Calculated properties

## low-density amorphous structure of InGaZnO4 at 5.24 grams per cubic centimetre, O atom (bonded to 2 Ga and 1 Zn at 1.86 to 2.04 Å), sample 4, generated by quenching, no defect introduced
HSE06 on r²SCAN geometries results
remark: such values missed their lab check; a learned potential made the glass
electric quadrupole coupling constant C_Q of the O-17 nucleus: 6.40 MHz

## hydroxylated α-quartz SiO2(0001) (9.7 geminal silanols/nm²), etch step (*O)2SiF2 + H2S(g) → (*O)SiF2(SH) + *OH (H2S breaking the Si-O back bond), cell area 1.44 nm²
HSE06-D3(BJ)//r²SCAN+rVV10 with a CCSD(T) cluster correction results
remark: r2SCAN+rVV10 missed its lab check on barriers; a higher saddle may lie on the way
barrier height ΔE‡ above the adsorbed pre-reaction complex: 2.41 eV
ΔE‡ measured from the separated reactants: 1.91 eV
reverse barrier height: 1.35 eV